{"compound": "tetragonal NNiSiY", "space_group": "P4/nmm", "method": "MACE-MPA-0 (machine-learned potential)", "formation enthalpy [eV atom⁻¹]": -1.14}
{"compound": "orthorhombic ordered Hg0.5Zn0.5Se", "space_group": "Pmn21", "method": "HSE06", "formation enthalpy [eV atom⁻¹]": -0.58}
{"compound": "MgHg3S3Se", "space_group": "R3m", "method": "PET-MAD-S 1.6 (machine-learned potential)", "formation enthalpy [eV atom⁻¹]": -0.58}
{"compound": "TiNb2Si6", "space_group": "C222", "method": "r²SCAN+SOC", "formation enthalpy [eV atom⁻¹]": -0.54}
{"compound": "tetragonal HfNb2Si2", "space_group": "P4/mbm", "method": "r²SCAN+SOC", "formation enthalpy [eV atom⁻¹]": -0.81}
{"compound": "rhombohedral IrSr2Zn", "space_group": "R3m", "method": "MACE-MPA-0 (machine-learned potential)", "formation enthalpy [eV atom⁻¹]": -0.32}
{"compound": "triclinic B8Co4FePd3", "space_group": "P1", "method": "r²SCAN", "remark": "doubtful: it includes the strain energy of another functional's geometry", "formation enthalpy [eV atom⁻¹]": -0.07}
{"compound": "monoclinic AlGaRu8TaZr5", "space_group": "P2/m", "method": "PET-OMat-S (machine-learned potential)", "formation enthalpy [eV atom⁻¹]": -0.64}
{"compound": "orthorhombic Al3Co3HfRu3Zr2", "space_group": "Imm2", "method": "HSE06", "formation enthalpy [eV atom⁻¹]": -0.71}
{"compound": "tetragonal Ag2Au2La", "space_group": "I4/mmm", "method": "OFR2", "remark": "doubtful: it includes the strain energy of another functional's geometry", "formation enthalpy [eV atom⁻¹]": -0.46}
{"compound": "Zr4I4BrCl3", "space_group": "P1", "method": "r²SCAN+D3(BJ)-ATM", "formation enthalpy [eV atom⁻¹]": -1.57}
{"compound": "trigonal AsB2InP2", "space_group": "P3m1", "method": "SCAN+rVV10", "remark": "doubtful: it includes the strain energy of another functional's geometry", "formation enthalpy [eV atom⁻¹]": 0.06}
{"compound": "orthorhombic Au2CoMn2NNi3", "space_group": "Fmm2", "method": "optB88-vdW", "remark": "doubtful: it includes the strain energy of another functional's geometry", "formation enthalpy [eV atom⁻¹]": -0.09}
{"compound": "rhombohedral AgLa3Pd2", "space_group": "R-3c", "method": "r²SCAN", "formation enthalpy [eV atom⁻¹]": -0.56}
{"compound": "VSiTe", "space_group": "P4/nmm", "system": "sheet, 1 layer", "method": "LDA", "remark": "doubtful: it includes the strain energy of another functional's geometry", "formation enthalpy [eV atom⁻¹]": -0.33}
{"compound": "alpha-AuTi", "method": "LDA", "remark": "doubtful: it includes the strain energy of another functional's geometry", "formation enthalpy [eV atom⁻¹]": -0.47}